Crystal & System & Method & Remark & Result \\
\hline
diamond-cubic germanium & F$_{\mathrm{i}}$-N$_{\mathrm{Ge}}$ pair, at the measured lattice, charge 0, C1 but nearly Cs symmetry, local vibrational mode: the 2nd highest of 4 & r²SCAN & the structure may be metastable in r2SCAN & change in harmonic vibrational frequency on ¹⁵N labelling of the ¹⁴N atom of the defect -18.0 cm^-1 \\
cubic yttrium oxide & O$_{\mathrm{i}}$-H$_{\mathrm{i}}$ pair, charge +1, C1 symmetry, local vibrational mode: the 2nd highest of 4, a bend or wag of H across its bond to O & r²SCAN & the structure may be metastable in r2SCAN & harmonic frequency shift on replacing the defect's hydrogen with deuterium -260.0 cm^-1; harmonic H/D frequency ratio with the defect's H replaced by D 1.368; change in harmonic vibrational frequency on ¹⁸O labelling of one ¹⁶O lying 0.99 Å from the H of the defect -1.2 cm^-1 \\